Formula & Case & Method & Remark & Isotropic ⁷⁵As hyperfine coupling a [MHz] & Axial ⁷⁵As hyperfine coupling b (A∥ = a + 2b) [MHz] \\
\hline
zinc-blende gallium(III) arsenide & substitutional tantalum impurity at the gallium site (Ta_Ga), charge +1, spin 1/2, about D2d symmetry, nucleus: As with 3 Ga at 2.48 to 2.50 Å and 1 Ta at 2.50 Å, 2.5 Å from the atom with the most spin, mean of 4 alike & r2SCAN on HSE06 geometries & the isotropic part lacks core polarization; in a test radical the isotropic part was over 25% off the all-electron value & -35.2 & -3.02 \\